K3NaSn3Se8 [P4/nbm] by r²SCAN+rVV10 -> average volume per atom 30.0 Å³ per atom
Os2Ta2Sr [I4/mmm], (001) facet by DFT-r2SCAN -> work function 2.70 eV
Rb2PuSe3 [C2/m] by HSE06 with independent particles, at long wavelengths -> static-limit birefringence Δn(0) at the HSE06 independent-particle level 0.267, n(0) (HSE06, IPA) 2.36
ZnBeGe2N4 [I-4] by Boltzmann equation in the hybrid HSE06 -> relative coherence contribution to the lattice thermal conductivity at 300 K (BTE, HSE06) 0.00 %, κ_L,max/κ_L,min at 300 K (HSE06, BTE) 1.22, smallest principal value of the HSE06 BTE lattice thermal conductivity tensor at 300 K 48.50 W m-1 K-1, mean relative phonon linewidth at 300 K (BTE, HSE06) 0.30 %, directionally averaged HSE06 κ_L at 300 K 52.1 W m-1 K-1
marcasite-type RuAs2 [Pnnm], (101) surface by DFT-r2SCAN -> work function 4.85 eV
HfZr2Bi3 [Cmcm] by DFT-r2SCAN -> elastic shear modulus 54 GPa, Young's modulus of elasticity 135 GPa
Zr5In4Al [P4/m] by DFT-r2SCAN -> magnetic moment 0.00 Bohr magnetons per atom
ThLi2N2 [P-3m1], bands: r2scan, direction: fastest, kelvin: 300, field: 100, length: 50 by Monte Carlo on r²SCAN's valleys -> maximum electron drift velocity 0.77 10⁷ cm/s, field E at which electron v_d reaches 90% of v_max 770 kV/cm, electron drift velocity at 100 kV/cm 0.25 10⁷ cm/s, average energy per electron in an electric field of 100 kV/cm 0.044 eV, electron v_avg from x = 0 to 50 nm under an applied field of 100 kV/cm 0.24 10⁷ cm/s, electron drift mobility in the field direction from Monte Carlo simulation 30 cm² V⁻¹ s⁻¹
PbKIO6 [P312] by DFT-HSE06 -> calculated min. direct gap 3.28 eV, density 5.12 g/cc, E_compound − E_competing phases 32 meV per atom
Pd2Ti3 [I4/mmm] by DFT-r2SCAN -> average volume per atom 15.8 Å³ per atom
CdAg2SiSe2S2 [C2] by DD-r²SCANH with spin-orbit coupling -> calculated band gap 2.07 eV
Ba3MnO5 [I4/mcm] by r²SCAN+U -> magnetic moment 0.00 Bohr magnetons per atom
KO3 [I4/mcm] by r²SCAN+U -> density 2.21 g/cc, E_compound − E_competing phases 3 meV per atom
GdCo2Ge2 [I4/mmm], (103) surface by DFT-r2SCAN -> work function 4.17 eV
Cu2ZnSiSe3S [P1] by r²SCAN+rVV10 -> elastic shear modulus 33 GPa, Young's modulus of elasticity 87 GPa
GaSiTe [R-3m] by Boltzmann equation in r²SCAN+rVV10 -> relative coherence contribution to the lattice thermal conductivity at 300 K (BTE, r2SCAN) 0.17 %, lattice thermal conductivity anisotropy κ_max/κ_min at 300 K (dispersion-corrected r2SCAN) 14.0, lowest directional κ_L at 300 K (r2SCAN+vdW) 2.40 W m-1 K-1, mean fractional phonon linewidth ⟨Γ/ω⟩ at T = 300 K from vdW-corrected r²SCAN 0.4 %, average lattice thermal conductivity at 300 K from the Boltzmann transport equation with r2SCAN 23.24 W m-1 K-1
BeTa2 [I4/mcm], (111) facet by DFT-r2SCAN -> γ_surf 3.10 J/m²
Sr4ZrTi3O12 [I4mm] by DFT-HSE06 -> density 5.18 g/cc, E_compound − E_competing phases 21 meV per atom
V4Sr4O11 [Cmmm] by DFT-r2SCAN -> maximum local moment m_max 1.21 μB
HgCd4O5 [I4/m] by DFT-HSE06 -> calculated band gap 0.00 eV
InTh3 [Pm-3m], (110) facet by r²SCAN+rVV10 -> γ_surf 1.49 J/m²
PtCuF6 [P-1] by r²SCAN+U -> density 6.40 g/cc, E_compound − E_competing phases -64 meV per atom
Ba3BO3P [P6_3/mmc] by r²SCAN+rVV10 -> calculated band gap 1.68 eV
InLaSrO4 [Pca2_1] by Boltzmann equation in r²SCAN -> relative coherence contribution to the lattice thermal conductivity at 300 K (BTE, r2SCAN) 15.85 %, lattice thermal conductivity anisotropy ratio κ_max/κ_min at 300 K (BTE, r2SCAN) 1.31, smallest principal value of the lattice thermal conductivity tensor at 300 K calculated with the r²SCAN functional 2.70 W m-1 K-1, average frequency-normalised phonon linewidth at 300 K (Boltzmann transport, r2SCAN) 3.55 %, average lattice thermal conductivity at 300 K from the Boltzmann transport equation with r2SCAN 3.18 W m-1 K-1